DFT results

compound & case & functional & remark & result \\
\hline
am-Ga$_2$O$_3$ & O atom (bonded to 3 Ga; 3.69 Å from the defect) at an O vacancy (charge 0; the missing O was bonded to 3 Ga; nearest metals Ga at 1.6 Å, Ga at 1.6 Å, Ga at 3.0 Å, Ga at 3.1 Å and Ga at 3.8 Å) & LAK on r2SCAN geometries & such values missed their lab check; a learned potential made the glass & quadrupole coupling C_Q of ¹⁷O 3.89 MHz \\
amorphous InGaZnO$_4$ with a low mass density of 4.75 g cm⁻³ & O atom (bonded to 3 In; 2.03 Å from the defect) at interstitial H (charge +1; as a hydroxyl; nearest metals Ga at 2.5 Å, In at 2.8 Å, In at 2.9 Å, In at 3.0 Å and In at 3.0 Å) & HSE06 on r2SCAN geometries & such values missed their lab check; a learned potential made the glass; includes a lasting rearrangement of the glass & quadrupole coupling C_Q of ¹⁷O 3.97 MHz \\
amorphous mixed oxide of indium, gallium and zinc in the atomic proportions 2:2:1 & O atom (bonded to 2 In and 1 Ga at 1.80 to 2.15 Å), quenched structure 6, no defects & r2SCAN with semicore states & such values missed their lab check; a learned potential made the glass & quadrupole coupling C_Q of ¹⁷O 5.27 MHz \\
amorphous mixed oxide of indium, gallium and zinc in the atomic proportions 2:1:2 & O atom (bonded to 3 In and 1 Zn; 3.00 Å from the defect) at interstitial H (charge +1; as a hydroxyl; nearest metals Ga at 2.3 Å, Zn at 2.5 Å, In at 2.5 Å, Ga at 2.6 Å and Zn at 2.9 Å) & r2SCAN & such values missed their lab check; a learned potential made the glass & quadrupole coupling C_Q of ¹⁷O 1.95 MHz; field-gradient asymmetry η 0.67 \\